We ran HSE06 on C on N's site next to P on Si's site in beta-Si3N4 (space group P63/m) (charge +1, spin 1/2, on the N site with 3 Si at a mean 1.73 Å, about Cs symmetry, nucleus: N with 1 P at 1.66 Å and 2 Si at 1.78 Å, 2.77 Å from the atom with the most spin, mean of 2 alike) and found that its isotropic ¹⁴N hyperfine coupling a is 3.56 MHz, its axial ¹⁴N hyperfine coupling b (A∥ = a + 2b) is 1.28 MHz, its quadrupole coupling eQVzz/h of ¹⁴N is -3.17 MHz, its field-gradient asymmetry η is 0.64, its net spin on the atom (in its Voronoi cell) is 0.019 electrons and its net s spin on the atom (in its PAW sphere) is 0.001 electrons. When interstitial Al in wurtzite AlN (space group P63mc) (charge +2, spin 1/2, about C3v symmetry, nucleus: N with 4 Al at 1.88 to 1.90 Å, 4.72 Å from the atom with the most spin, mean of 3 alike) is calculated with DD-PBE0 on HSE06 geometries (remark: this charge is never the stable one; rough, as it's sensitive to the k-mesh), the isotropic ¹⁴N hyperfine coupling a is 3.07 MHz and the axial ¹⁴N hyperfine coupling b (A∥ = a + 2b) is 0.14 MHz. We ran PBEsol on HSE06 geometries on N_i–N_i in wurtzite GaN (charge +1, spin 1/2, about C1 symmetry, nucleus: N with 1 N at 1.39 Å and 3 Ga at 1.95 to 2.05 Å, 1.39 Å from the atom with the most spin) and found that its isotropic ¹⁴N hyperfine coupling a is 6.29 MHz, its axial ¹⁴N hyperfine coupling b (A∥ = a + 2b) is 2.99 MHz, its quadrupole coupling eQVzz/h of ¹⁴N is 3.96 MHz and its net spin on the atom (in its Voronoi cell) is 0.057 electrons. When V_O–V_Si in sinoite (Si2N2O) (charge -3, spin 1/2, about C1 symmetry, nucleus: N with 3 Si at 1.72 to 1.75 Å, 1.75 Å from the atom with the most spin) is calculated with PBEsol on HSE06 geometries, the isotropic ¹⁴N hyperfine coupling a is 32.3 MHz, the axial ¹⁴N hyperfine coupling b (A∥ = a + 2b) is 2.98 MHz, the quadrupole coupling eQVzz/h of ¹⁴N is -2.15 MHz and the net spin on the atom (in its Voronoi cell) is 0.066 electrons. We ran PBEsol on HSE06 geometries on the point defect V_N in c-BN (charge 0, spin 1/2, about D2d symmetry, nucleus: N with 4 B at 1.56 to 1.60 Å, 1.6 Å from the atom with the most spin, mean of 4 alike) and found that its isotropic ¹⁴N hyperfine coupling a is -1.20 MHz, its axial ¹⁴N hyperfine coupling b (A∥ = a + 2b) is 0.32 MHz, its quadrupole coupling eQVzz/h of ¹⁴N is 0.49 MHz and its net spin on the atom (in its Voronoi cell) is 0.001 electrons.